First-principles data

[r2SCAN+rVV10] PN9S in P21/c, (010) surface: surface energy = 0.1 J/m²
[DFT-r2SCAN] (111)-oriented Al₂CuTc surface in P4/mmm: surface energy = 1.8 J/m²